First-principles data

Within HSE06@PBE, a (010)-oriented CaMgF4 surface [Cmmm] (10.7-Å-thick slab) is found to have an E_vac − E_CBM of 2.0 eV.
SrAuSi3 [I4mm] was studied in GGA-PBEsol, where its computed bandgap equals 0.0 eV. As measured, SrAuSi3 (I4mm) has a band gap of 0 eV (BaNiSn3 type, a metal, no gap).
Ge substituting for P in InGaP2 [R-3m] (1 in 14) was studied in GGA-PBE, where its electronic DOS in a window of about ±0.4 eV centered on the Fermi energy equals 0.311 states/eV per atom.
a (100)-oriented Cu2NiSn surface [Pmn21] (6.4-Å-thick slab) was studied in MACE-MPA-0 (machine-learned potential), where its surface energy γ equals 0.9 J/m².
A nanosheet of GeSb2SeTe3 [R3m] (2-layer) was studied in HSE (remark: doubtful), where its E_vac − E_CBM equals 5.2 eV.
Within DFT-LDA, a neutral Al vacancy (site 1 of 3) in Al2O3 [R-3] (70-atom cell) is found to have a total magnetic moment per cell of 3 μ_B and a largest local magnetic moment (spin contribution) of 0.333 μ_B.
Within optB88-vdW, 1T-TiSe2 [P-3m1] is found to have an electronic DOS in a window of about ±0.2 eV centered on the Fermi energy of 0.269 states/eV per atom and a Fermi-surface average of v_F of 3.477 10⁵ m/s.
Lu8Te [P-62m] was studied in GGA-PBEsol, where its electronic DOS in a window of about ±0.4 eV centered on the Fermi energy equals 1.055 states/eV per atom.
Within SevenNet-0 (machine-learned potential), a neutral germanium-site vacancy (VGe) in a sheet of GeS2 (supercell size: 36 atoms, chemical potential limit: S-rich) (remark: doubtful: this method may have relaxed the cell to another structure than the given one) is found to have a formation enthalpy of 2.4 eV.
A nanosheet of r-BN [R3m] (3-layer) was studied in DFT-LDA (remark: doubtful), where its ionization potential equals 6.1 eV.
Within GGA-PBEsol, a (001)-oriented Nb2Mo3 surface [C2/m] (13.7-Å-thick slab) is found to have an E_vac − E_F of 3.8 eV.
MgZnO2 [R-3m] was studied in rSCAN, where its computed largest energy gap near the Fermi level equals 3.081 eV and its computed HOMO-LUMO energy gap ΔE_HL equals 3.081 eV. In the lab, Mg0.5Zn0.5O (alloy) shows a band gap of 4.5 eV (film, metastable solid solution).
Within GGA-PBEsol, the (001) surface of MgHf2O5 [Cmcm] (5.2 Å film) is found to have an average nearest-neighbor distance ⟨d_NN⟩ of 1.923 Å, a slab thickness between the outermost nuclei of 4.306 Å and a minimum atomic pair distance r_min of 1.834 Å.
Within GGA-PBEsol, a (0001)-oriented W4Mo surface [R-3m] (4.5-Å-thick slab) is found to have a surface energy γ of 3.8 J/m².
The (010) surface of HfTi3N4 [C2/m] (7.7 Å film) was studied in GGA-PBE, where its average nearest-neighbor distance ⟨d_NN⟩ equals 2.038 Å, its slab thickness between the outermost nuclei equals 6.168 Å and its minimum atomic pair distance r_min equals 1.961 Å.
TaNbTe8 [P422] was studied in GGA-PBE (remark: doubtful: the cell and its end members may not have kept one structure), where its mixing energy relative to NbTe4 and TaTe4 in the P4/mcc structure equals -0.838 meV atom⁻¹.
Within GGA-PBEsol, a (010)-oriented In4AlAs2Sb3 surface [Cm] (6.7-Å-thick slab) is found to have a computed bandgap of 0.2 eV.
Within PBE+D3(BJ), a nanosheet of 1T-HfSe2 (1-layer-thick film) is found to have an average nearest-neighbor distance ⟨d_NN⟩ of 2.675 Å, a thickness between the outermost atoms of 3.170 Å and an a-axis length of 3.733 Å.
Within PET-OMAD-S (machine-learned potential), Al5InP6 [P31m] is found to have a heat of formation of -0.5 eV atom⁻¹.
Within GGA-PBE, a (010)-oriented WMo3 surface [Immm] (6.7-Å-thick slab) is found to have an electronic DOS in a window of about ±0.2 eV centered on the Fermi energy of 0.959 states/eV per atom.
Within r²SCAN+D3(BJ), a sheet of Sn2SSe3 [P21/m] (2 layers) is found to have a directionally averaged hole effective mass (harmonic mean) of 0.382 m₀.
Within GGA-PBE, the (10-10) surface of SnSiC2 [P63mc] (14.5 Å film) is found to have a computed bandgap of 0.0 eV.
A sheet of Ti3SnS8 [P-3m1] (1 layer) was studied in DFT-LDA (remark: doubtful: it includes the strain energy of another functional's geometry), where its heat of formation equals -1.2 eV atom⁻¹.
The (111) surface of Cu [Fm-3m] (8.3 Å film) was studied in PW91, where its electronic DOS in a window of about ±0.2 eV centered on the Fermi energy equals 0.332 states/eV per atom.